Computed values

Q: What does r2SCAN with HSE06 band edges give for the Ag$_{\mathrm{Cd}}$ defect in zinc-blende cadmium sulfide (best-case growth conditions for incorporation, μ_Ag = -0.17 eV and μ_Cd = -1.58 eV with the elemental standard states as zero) (remark: the defect may not keep this charge in a larger cell; not checked against measurements)?
A: The formation energy (charge +1, Fermi level at VBM) is 1.05 eV.

Task: estimate the PBE0-D3(BJ) result for gaseous Te(iPr)Cl.
Answer: permanent electric dipole moment 2.84 D, energy of the highest occupied molecular orbital -6.11 eV, computed HOMO/LUMO gap, ΔE$_H$-L 4.01 eV, ZPVE 248.3 kJ mol⁻¹, standard entropy S° at 298 K 372 J/(mol K) and harmonic wavenumber of the most intense infrared absorption 3034 1/cm

Q: What does scalar-relativistic CCSD(T) give for an isolated pair of neutral Xe and Ta atoms (lowest electronic state found, relative to the separate atoms) (remark: not checked against measurements; lacks spin-orbit coupling, which matters here)?
A: The energy relative to the separated atoms at R = 3.25 Å is 0.077 eV and the energy relative to the separated atoms at R = 3.5 Å is 0.017 eV.

Q: What does r²SCAN give for Fe on Si's site in 4H-SiC (P63mc) (4H polytype, hexagonal (h) Si site, charge -1, 5 unpaired electrons)?
A: The Fe off-site displacement Δr is 0.00 Å.

Task: estimate the PW6B95-D3(BJ)//ωB97X-D3(BJ) result for the gas-phase protolysis InF3 + CH3OH → In(CH3O)F2 + HF.
Answer: heat of reaction ΔH at 298 K 23.7 kJ mol⁻¹

Q: What does HSE06 (partly with r2SCAN force constants) + T-matrix and Boltzmann transport give for Te on C's site in C (Fd-3m) (charge +2, no free-carrier scattering) (remark: the same calculation in r2SCAN missed its lab check on dopants that give free carriers; from a small supercell, whose images affect the defect strongly)?
A: The k$_L$ (300 K, defect conc. 1e17 cm⁻³) is 2570 W/(m·K), the lattice thermal conductivity κ$_L$ (300 K, 1e18 defects/cm³) is 2350 W/(m·K), the k$_L$ (300 K, defect conc. 1e19 cm⁻³) is 1550 W/(m·K) and the lattice heat conductivity for 1 × 10²⁰ defects per cubic centimetre at room temperature is 498 W/(m·K).

Q: What does HISS give for an O vacancy near the amorphous SiO$_2$/β-Ga$_2$O$_3$($\bar{2}$01) interface (site in the amorphous SiO$_2$ film, 1.4 Å off interface 1, CN = 2 (Si)) (remark: one site in one model; shallow levels aren't counted)?
A: The stable charge with the Fermi level at the VBM of β-Ga2O3 is 2 e and the stable charge with the Fermi level at the CBM of β-Ga2O3 is 0.00 e.

Task: estimate the HSE06 on r2SCAN+rVV10 geometries result for antipolar orthorhombic (Pbca) ZrO2 with Al on 12.5% of the cation sites, Ge on 6.25% of the cation sites and compensating vacancies on 3.12% of the O sites (stress-free, one quasi-random Zr26Al4Ge2O62 cell) (remark: not checked against measurements; the polar phase is strongly distorted).
Answer: energy relative to the polar orthorhombic Pca2_1 phase -4.2 meV per formula unit

Q: What does r²SCAN give for MoSi$_2$ (C11b), (411) twin boundary (remark: not checked against measurements; may not be converged; the cut leaves faces that lie above the crystal's plain ones)?
A: The ideal work of separation is 3.54 J/m².

Task: estimate the HSE06 on r2SCAN geometries result for a Ga atom (bonded to 4 O; 2.83 Å from the defect) at interstitial H (charge -1; as a hydroxyl; nearest metals Ga at 2.5 Å, Ga at 2.6 Å, Zn at 2.6 Å, In at 2.8 Å and Ga at 2.8 Å) in a-In–Ga–Zn–O with cation ratio In:Ga:Zn = 1:2:1 (remark: such values missed their lab check; a learned potential made the glass; it may ionize in a larger cell; metals trap two of the electrons, and in HSE06 such forms are almost never as stable as charge +1).
Answer: ⁷¹Ga NMR quadrupolar coupling parameter C_Q 23.3 MHz

Task: estimate the r2SCAN+rVV10 result for C$_2$H$_4$ adsorbed on H-terminated Si(100)-(2×1) with one H per dimer atom (coverage 0.85 per nm², reacted: C2H5 (with H from the surface, on Si)) (remark: not checked against measurements; other products may be lower).
Answer: E$_{ads}$ for reactive adsorption from the gas phase (negative if exothermic) -1.66 eV

Q: What does HSE06 give for vacant O site near the boundary between non-crystalline HfO$_2$ and non-crystalline In$_3$GaZn$_2$O$_8$ (2.8 Å deep in the a-In$_3$GaZn$_2$O$_8$ layer measured from interface 2, bonded to 3 In and 1 Zn) (remark: one site in one model; a lower structure may be missing; this method missed its lab check)?
A: The disproportionation energy U_eff for 2 D^q → D^(q+1) + D^(q−1), q = +1 is -0.18 eV.

Task: estimate the HSE06 result for N on O's site near the interface of amorphous Al2O3 on amorphous InGaZnO4 (2.7 Å into the amorphous InGaZnO4 from interface 2) (remark: one site in one model; a metastable level; includes a wider rearrangement of the stack; this method missed its lab check).
Answer: (0/-1) charge transition level above the VBM of amorphous InGaZnO$_4$ 1.29 eV

Task: estimate the ωB97X-D3(BJ) result for the vapor-phase oxidative addition (OA) step Ni(PF$_3$)$_3$ + H$_2$O → NiH(OH)(PF$_3$)$_3$ (remark: a species has a lower, rearranged form).
Answer: O–H distance in the product (broken bond) 3.33 Å, Mayer bond order of the broken O-H bond in the product 0.05, length of the new nickel–oxygen bond in the reaction product 1.89 Å, Ni–O Mayer bond order in the product (new bond) 0.75, length of the new nickel–hydrogen bond in the reaction product 1.45 Å and Ni–H Mayer bond order in the product (new bond) 0.77

Q: What does PBE0-D3(BJ)//ωB97X-D3(BJ) give for the gas-phase dissociative electron attachment e⁻ + PhEt → Ph⁻ + C2H5 (parent molecule: ethylbenzene) (remark: not checked against measurements)?
A: The thermochemical threshold at 0 K is 3.28 eV.

Q: What does r²SCAN give for an In atom (bonded to 5 O; 3.99 Å from the defect) (the lower in coupling of 2 such) at an O vacancy (charge 0; the missing O was bonded to 4 In; nearest metals In at 2.0 Å, In at 2.0 Å, In at 2.4 Å, In at 2.7 Å and In at 4.0 Å) in amorphous form of In$_2$O$_3$ (remark: such values missed their lab check, which had only other elements; a learned potential made the glass; it may ionize in a larger cell)?
A: The ¹¹⁵In quadrupolar coupling constant C_Q is -181 MHz and the electric-field-gradient (EFG) asymmetry η is 0.47.

Task: estimate the r2SCAN+rVV10 result for a slab model of the monoclinic ZrO$_2$ ($\bar{1}$01) surface (P21/c, free-standing, 8 cation layers) (35 Å² surface cell, 1 × (one O swapped for 2 F) on each of the top and bottom faces) (remark: not checked against measurements).
Answer: average cation–F bond length for surface F coordinated to 1 cation 1.90 Å, avg. Bader charge of surface F (1-fold cation-coordinated) -0.68 e, average bond length of 2-fold coordinated surface F 2.19 Å, Bader partial charge averaged over surface fluorine atoms bridging 2 cations -0.76 e, average bond length of 3-fold coordinated surface O 2.11 Å and Bader partial charge averaged over surface oxygen atoms bridging 3 cations -1.31 e

Task: estimate the HSE06 result for the V$_{\mathrm{Ga}}$ defect in cubic gallium arsenide (charge -1, spin 1, about C3v symmetry, nucleus: As with 3 Ga at 2.43 Å, 3.63 Å from the atom with the most spin) (remark: probably depends on the cell's size; rough, as it's sensitive to the k-mesh; the isotropic part lacks core polarization; in a test radical the isotropic part was over 25% off the all-electron value).
Answer: ⁷⁵As principal hyperfine coupling constant of smallest magnitude -8.64 MHz, intermediate-magnitude principal value of the ⁷⁵As hyperfine tensor -8.64 MHz and ⁷⁵As principal hyperfine coupling constant of largest magnitude -11.8 MHz

Q: What does rev-vdW-DF2 give for the reaction Ta(Cp)* → Ta(cyclo[CCHCHCHCH])* + H* on N-terminated ε-TaN(10-11) (remark: this method missed its lab check)?
A: The barrier height from the adsorbed reactant to the transition state is 0.62 eV.

Q: What does r2SCAN + Boltzmann transport with a constant mean free path give for Sn$_2$Ni$_2$La (P4/nmm) (geometry optimized at the r²SCAN level) (remark: this method missed its lab check)?
A: The weak-field ordinary Hall coefficient at 295 K with the magnetic field along the a axis is 1.42 ×10⁻¹⁰ m³/C, the weak-field ordinary Hall constant at 295 K for a c-axis field (positive if hole-like) is -0.390 ×10⁻¹⁰ m³/C and the ordinary R$_H$ at 295 K (low-field limit, directional average, negative if electron-like) is 0.820 ×10⁻¹⁰ m³/C.

Task: estimate the r2SCAN+rVV10//rev-vdW-DF2 result for the formation of cyclo[CH$_2$CH$_2$CH$_2$CHCH$_2$CH$_2$CHCH]* and H* from cyclo[CH$_2$CH$_2$CH$_2$CH$_2$CH$_2$CH$_2$CHCH]* on the Si termination of PtSi(011) (lattice constants b < a < c) (remark: the same calculation in rev-vdW-DF2 missed its lab check).
Answer: barrier height from the adsorbed reactant to the transition state 2.26 eV and apparent activation energy relative to the gas-phase reactant 0.03 eV

Q: What does LC-ωPBE-D3(BJ)/SMD//B3LYP-D4 give for the aqueous-phase reaction between H$_2$O and Si(OH)$_3$(SiH$_2$OH) forming SiH$_3$(OH) and Si(OH)$_4$ (1 M undissociated species in pure water, implicit solvent only) (remark: checked against only a few measurements)?
A: The reaction Gibbs energy Δ$_r$G at 25 °C is -124.7 kJ mol⁻¹.

Q: What does rev-vdW-DF2//r2SCAN+rVV10 give for the removal of one surface atom as W(g) on F-covered W(110) at a coverage of 3.5 F atoms/nm², starting from the clean surface (lateral cell area of 0.85 nm²) (remark: not checked against measurements; an upper bound)?
A: The E$_{rem}$, lowest value among the sites found, any ligands sourced from the surface is 9.53 eV.

Task: estimate the HSE06 result for wurtzite AlN with Li on 4.17% of the cation sites and V on 4.17% of the cation sites (stress-free, one quasi-random Al44Li2V2N48 cell, single domain) (remark: not checked against measurements).
Answer: elastic stiffness C$_{11}$ 376 GPa, elastic stiffness C$_{12}$ 136 GPa, elastic stiffness C$_{13}$ 109 GPa, elastic stiffness C$_{33}$ 338 GPa and elastic stiffness C$_{44}$ 114 GPa

Task: estimate the r2SCAN+rVV10//rev-vdW-DF2 result for Al(CH$_2$CHCH$_2$)I* on Al/Ir-terminated IrAl(110) (remark: the same calculation in rev-vdW-DF2 missed its lab check).
Answer: formation energy relative to Al(s), CH$_4$(g), HI(g) and H$_2$(g) -0.56 eV

Task: estimate the r2SCAN-D4//ωB97X-D3(BJ) result for the gas-phase dissociative electron attachment e⁻ + InMe2F → InMe2⁻ + F (remark: not checked against measurements).
Answer: thermochemical threshold at 0 K 4.00 eV

Q: What does rev-vdW-DF2//r2SCAN+rVV10 give for the ligand transfer F* + SiCl2(CH3)2 → Cl* + SiFCl(CH3)2, which hands Cl to a top Y atom (originally bonded to 8 F) on (010) YF$_3$ (lateral cell area of 1.66 nm²) (remark: not checked against measurements)?
A: The pre-reaction adsorption energy, negative for a bound state is -0.45 eV, the reaction energy at infinite separation of both reactants and products is -0.26 eV, the ΔE$_{rxn}$ (separated reactants → adsorbed products, before desorption) is -0.82 eV and the reaction energy of the product desorption step is 0.56 eV.

Task: estimate the rev-vdW-DF2 result for the band of the Hf-O stretch of OH bonded to Hf (3 modes per cell) on amorphous HfO$_2$ surface model (OH coverage = 6.7 nm⁻²) (lateral cell size 1.2 nm²) (remark: one small patch, and a learned potential made the glass).
Answer: avg. bond length (stretching bonds) 2.027 Å

Q: What does harmonic transition-state theory on RPBE//rev-vdW-DF2 give for CH$_2$C(C)CC(CH)CH$_2$(ads) → CH$_2$C(C)CC(CH)CH(ads) + H(ads) on the Ru(10$\bar{1}$5) surface?
A: The log10(k$_1$/s⁻¹), forward step, T = 200 °C is 3.1, the log10(k$_1$/s⁻¹), forward step, T = 300 °C is 4.8, the log10(k$_1$/s⁻¹), forward step, T = 400 °C is 6.1 and the 300 °C reverse rate constant per site at unit coverages, log10(k/s⁻¹) is 7.5.

Task: estimate the r2SCAN-D4//ωB97X-D3(BJ) result for the gas-phase dissociative ionization e⁻ + BMeI → BMe⁺ + I + 2 e⁻ (remark: not checked against measurements).
Answer: thermochemical threshold at 0 K 11.28 eV

Task: estimate the DD-PBE0 on HSE06 geometries result for the N$_{\mathrm{O}}$–H$_{\mathrm{i}}$ center in hafnium silicate (I4$_1$/amd) (charge +1, spin 1/2, about C1 symmetry, nucleus: H with 1 N at 1.03 Å and 1 Hf at 2.55 Å, part of the defect, 1.03 Å from the atom with the most spin) (remark: this charge is never the stable one).
Answer: isotropic hyperfine constant a of the ¹H nucleus -47.6 MHz, ¹H anisotropic hyperfine constant b (A∥ = a + 2b) 26.0 MHz and spin density integrated over the atom's Voronoi cell 0.034 electrons

Task: estimate the non-spin-polarized r2SCAN+rVV10//rev-vdW-DF2 in VASP result for the surface dissociation step NHNH(ad) → 2 NH(ad) on rhodium(211) (remark: the same calculation in rev-vdW-DF2 missed its lab check; these minima needn't be the lowest).
Answer: ΔE‡_fwd relative to the local minimum adjoining the TS on the reactant side 0.479 eV and reverse activation barrier from the local minimum immediately after the transition state 1.326 eV